## Ba2Sr5Au4 in C2/m, #12
r2SCAN results
E_f: -0.60 eV per atom

## RaVSi2O7 in I4/mmm, #139
r2SCAN+U results
E_f: -3.06 eV per atom

## HoMnCu4P3 in Pnma, #62
r2SCAN results
E_f: -0.60 eV per atom

## ordered RbYTe1.5S0.5 in P3m1, #156
r2SCAN+rVV10 results
E_f: -1.76 eV per atom

## Zr2B in R-3m, #166
r2SCAN results
E_f: -0.50 eV per atom

## VO2 in P-1, #2
r2SCAN+U results
E_f: -2.44 eV per atom
experiment: VO2 (P21/c): formation enthalpy = -172 kcal/mol (298 K)

## Cu2OF2 in Fddd
r2SCAN+U results
E_f: -1.39 eV per atom

## Sc2PdAgGa4 in Amm2, #38
r2SCAN results
E_f: -0.60 eV per atom

## K3OBr in P4/mbm, #127
r2SCAN+rVV10 results
E_f: -1.52 eV per atom

## Ba3Ca2Au4 in C2/m
r2SCAN results
E_f: -0.69 eV per atom

## Ta6ReTc in I4/mmm, #139
r2SCAN results
E_f: -0.31 eV per atom

## TlRhNpSe3 in Cmcm, #63
r2SCAN+rVV10 results
E_f: -0.93 eV per atom

## VMn2Ni9 in P4/mmm, #123
r2SCAN results
E_f: -0.20 eV per atom

## ordered Hf0.5Zr0.5NiPdIn in P-4m2, #115
r2SCAN results
E_f: -0.56 eV per atom

## Hf4PtN2 in Cmcm
r2SCAN results
E_f: -1.49 eV per atom

## K3(AsF6)Cl2 in C2/m
r2SCAN results
E_f: -2.45 eV per atom

## Li4CoCrO6 in C2, #5
r2SCAN+U results
E_f: -1.96 eV per atom

## ordered Zr1.5Ti0.5Bi in Immm, #71
r2SCAN results
E_f: -0.41 eV per atom

## Sc3RhPt3 in R-3, #148
r2SCAN results
E_f: -1.19 eV per atom

## Fr2UTe3O12 in R-3m, #166
r2SCAN results
E_f: -1.77 eV per atom

## V3WMn4 in Pmmm, #47
r2SCAN results
E_f: -0.09 eV per atom

## CsInNpBr6 in P312
r2SCAN+U results
E_f: -1.56 eV per atom

## MgZr6Zn2 in C2/m, #12
r2SCAN results
E_f: -0.06 eV per atom

## K2PuTa2O7 in I4/mmm, #139
r2SCAN+U results
E_f: -3.01 eV per atom